DFT results

At the PBEsol on rescaled r²SCAN geometries level, a free-standing 1.36 nm thick (110) film of Ir (space group Fm-3m) (10 atomic layers, 300 K, current along [1-10]) (remark: not checked against measurements) shows a width-normalized ballistic conductance of 27.1 G₀/nm, a ballistic conductance normalised to cross-sectional area of 1.55 ×10¹⁵ S/m², a per-area ballistic conductance ratio (G/A)/(G/A)_bulk of 0.758 and a conductivity relative to bulk at the same constant relaxation time of 0.526.

According to PBEsol on rescaled r²SCAN geometries, a self-supporting film (orientation (110), thickness 0.72 nm) of intermetallic Al3Sc (space group Pm-3m) (5 atomic planes, Al termination on each side, ordered N adsorption on the top surface at 4.2 atoms nm⁻², [1-10] transport at 300 K) (remark: not checked against measurements) has a width-normalized ballistic conductance of 3.83 G₀/nm, a ballistic conductance normalised to cross-sectional area of 0.412 ×10¹⁵ S/m², a per-area ballistic conductance ratio (G/A)/(G/A)_bulk of 0.715, a conductivity relative to bulk at the same constant relaxation time of 0.333 and a ballistic conductance normalized to the clean-film value in the same crystallographic direction of 0.625.

At the RPBE on rescaled r²SCAN geometries level, a free-standing 1.01 nm thick (0001) film of TaN (space group P-6m2) (7 atomic layers, both faces Ta-terminated, 300 K, current along [1-100]) (remark: not checked against measurements; functionals differ widely on its moments) shows a width-normalized ballistic conductance of 8.61 G₀/nm, a ballistic conductance normalised to cross-sectional area of 0.655 ×10¹⁵ S/m², a per-area ballistic conductance ratio (G/A)/(G/A)_bulk of 15.8 and a conductivity relative to bulk at the same constant relaxation time of 13.8.

According to PBEsol + non-self-consistent spin-orbit coupling on rescaled r²SCAN geometries, a self-supporting film (orientation (110), thickness 2.33 nm) of intermetallic IrAl (space group Pm-3m) (thickness 11 ML, temperature 300 K, current direction [001]) (remark: not checked against measurements) has a ballistic conductance per unit width at E − E_F = -0.2 eV of 14.3 G₀/nm, a ballistic conductance per unit width at E − E_F = -0.1 eV of 13.1 G₀/nm, a ballistic conductance per unit width at E − E_F = +0.1 eV of 12.5 G₀/nm and a ballistic conductance per unit width at E − E_F = +0.2 eV of 13.5 G₀/nm.

At the RPBE on rescaled r²SCAN geometries level, a self-supporting film (orientation (100), thickness 1.14 nm) of Rh (space group Fm-3m) (thickness 6 ML, temperature 300 K, current direction [001]) (remark: not checked against measurements) shows a ballistic conductance per unit width at E − E_F = -0.2 eV of 27.9 G₀/nm, a ballistic conductance per unit width at E − E_F = -0.1 eV of 28.2 G₀/nm, a ballistic conductance per unit width at E − E_F = +0.1 eV of 26.4 G₀/nm and a ballistic conductance per unit width at E − E_F = +0.2 eV of 27.4 G₀/nm.

At the PBEsol on rescaled r²SCAN geometries level, a self-supporting film (orientation (10-10), thickness 1.26 nm) of WC (tungsten carbide) (space group P-6m2) (asymmetric slab of 10 atomic layers, C-terminated top surface, T = 300 K, transport along [1-210]) (remark: not checked against measurements; functionals differ widely on its moments) shows a width-normalized ballistic conductance of 12.4 G₀/nm, a ballistic conductance normalised to cross-sectional area of 0.767 ×10¹⁵ S/m², a per-area ballistic conductance ratio (G/A)/(G/A)_bulk of 2.53 and a conductivity relative to bulk at the same constant relaxation time of 2.52.

According to PBEsol on rescaled r²SCAN geometries, a self-supporting film (orientation (010), thickness 1.84 nm) of NiSi (nickel silicide) (space group Pnma) (slab of 11 atomic layers, ordered N adlayer (3.5 atoms/nm²) on the top surface, 300 K, transport along [100]) (remark: not checked against measurements) has a width-normalized ballistic conductance of 11.6 G₀/nm, a ballistic conductance normalised to cross-sectional area of 0.490 ×10¹⁵ S/m², a per-area ballistic conductance ratio (G/A)/(G/A)_bulk of 0.749, a conductivity relative to bulk at the same constant relaxation time of 0.543 and a ballistic conductance normalized to the clean-film value in the same crystallographic direction of 0.798.

At the r2SCAN level, a self-supporting film (orientation (110), thickness 0.67 nm) of W (space group Im-3m) (slab of 3 atomic layers, ordered F adlayer (7 atoms/nm²) on the top surface, 300 K, transport along [001]) (remark: not checked against measurements) shows a width-normalized ballistic conductance of 8.69 G₀/nm, a ballistic conductance normalised to cross-sectional area of 1.00 ×10¹⁵ S/m², a per-area ballistic conductance ratio (G/A)/(G/A)_bulk of 1.14, a conductivity relative to bulk at the same constant relaxation time of 0.815 and a ballistic conductance normalized to the clean-film value in the same crystallographic direction of 0.787.

According to r2SCAN, a self-supporting film (orientation (0001), thickness 1.75 nm) of MoP (molybdenum phosphide) (space group P-6m2) (11 atomic planes, Mo termination on each side, ordered O adsorption on the top surface at 5.5 atoms nm⁻², [1-100] transport at 300 K) (remark: not checked against measurements) has a ballistic conductance per unit width at E − E_F = -0.2 eV of 12.0 G₀/nm, a ballistic conductance per unit width at E − E_F = -0.1 eV of 11.8 G₀/nm, a ballistic conductance per unit width at E − E_F = +0.1 eV of 11.5 G₀/nm and a ballistic conductance per unit width at E − E_F = +0.2 eV of 11.9 G₀/nm.

According to RPBE on rescaled r²SCAN geometries, a self-supporting film (orientation (110), thickness 1.9 nm) of intermetallic RuAl (space group Pm-3m) (thickness 9 ML, temperature 300 K, current direction [001]) (remark: not checked against measurements; functionals differ widely on its moments) has a width-normalized ballistic conductance of 29.2 G₀/nm, a ballistic conductance normalised to cross-sectional area of 1.18 ×10¹⁵ S/m², a per-area ballistic conductance ratio (G/A)/(G/A)_bulk of 0.948 and a conductivity relative to bulk at the same constant relaxation time of 0.744.

At the r2SCAN level, a self-supporting film (orientation (100), thickness 2.41 nm) of CoSi (cobalt silicide) (space group P213) (slab of 44 atomic layers ending in Co/Si on each side, both truncated 0.87 Å above the next Co/Si plane, 300 K, current flow along the in-plane <100> axis of higher conductance) (remark: not checked against measurements; magnetic here, unlike the bulk, perhaps spuriously; functionals differ widely on its moments) shows a width-normalized ballistic conductance of 4.66 G₀/nm, a ballistic conductance normalised to cross-sectional area of 0.150 ×10¹⁵ S/m², a per-area ballistic conductance ratio (G/A)/(G/A)_bulk of 2.28, a conductivity relative to bulk at the same constant relaxation time of 2.90 and a G↑/(G↑ + G↓) in the ballistic limit (↑ = majority spin) of 59 %.

According to RPBE on rescaled r²SCAN geometries, a free-standing 3 nm thick (100) film of Mo (space group Im-3m) (19 atomic layers, 300 K, current along [001]) (remark: not checked against measurements) has a ballistic conductance per unit width at E − E_F = -0.2 eV of 32.9 G₀/nm, a ballistic conductance per unit width at E − E_F = -0.1 eV of 30.0 G₀/nm, a ballistic conductance per unit width at E − E_F = +0.1 eV of 32.1 G₀/nm and a ballistic conductance per unit width at E − E_F = +0.2 eV of 35.6 G₀/nm.

At the PBEsol on rescaled r²SCAN geometries level, a free-standing 0.78 nm thick (001) film of MoSi2 (space group I4/mmm) (6 atomic layers, both faces Si-terminated and cut 1.29 Å above the next Mo layer, with 9.7 Cl atoms/nm² adsorbed in an ordered layer on the top face, 300 K, current along [010]) (remark: not checked against measurements; the adsorbed atoms are so close that they probably repel and overlap) shows a ballistic conductance per unit width at E − E_F = -0.2 eV of 5.37 G₀/nm, a ballistic conductance per unit width at E − E_F = -0.1 eV of 5.10 G₀/nm, a ballistic conductance per unit width at E − E_F = +0.1 eV of 7.92 G₀/nm and a ballistic conductance per unit width at E − E_F = +0.2 eV of 5.61 G₀/nm.

At the r2SCAN level, a self-supporting film (orientation (111), thickness 0.74 nm) of intermetallic NiAl (space group Pm-3m) (9 atomic planes, Al termination on each side, ordered H adsorption on the top surface at 7.1 atoms nm⁻², [10-1] transport at 300 K) (remark: not checked against measurements) shows a width-normalized ballistic conductance of 6.47 G₀/nm, a ballistic conductance normalised to cross-sectional area of 0.675 ×10¹⁵ S/m², a per-area ballistic conductance ratio (G/A)/(G/A)_bulk of 0.656, a conductivity relative to bulk at the same constant relaxation time of 0.607 and a ballistic conductance normalized to the clean-film value in the same crystallographic direction of 0.702.

According to RPBE on rescaled r²SCAN geometries, a self-supporting film (orientation (112), thickness 0.45 nm) of TaAs (tantalum arsenide) (space group I41md) (asymmetric slab of 4 atomic layers, Ta-terminated top surface, T = 300 K, transport along [1-10]) (remark: not checked against measurements; gapped, so only thermal carriers conduct and the value is very unsure) has a width-normalized ballistic conductance of 0.129 G₀/nm, a ballistic conductance normalised to cross-sectional area of 0.0219 ×10¹⁵ S/m², a per-area ballistic conductance ratio (G/A)/(G/A)_bulk of 0.504 and a conductivity relative to bulk at the same constant relaxation time of 0.209.

At the PBEsol on rescaled r²SCAN geometries level, a self-supporting film (orientation (010), thickness 1.24 nm) of TiSi2 (titanium silicide) (space group Fddd) (a < b < c, 18 atomic layers thick, both surfaces Si-terminated, cut 0.72 Å above the next Ti plane, T = 300 K, transport along [100]) (remark: not checked against measurements) shows a width-normalized ballistic conductance of 9.37 G₀/nm, a ballistic conductance normalised to cross-sectional area of 0.590 ×10¹⁵ S/m², a per-area ballistic conductance ratio (G/A)/(G/A)_bulk of 0.878 and a conductivity relative to bulk at the same constant relaxation time of 0.608.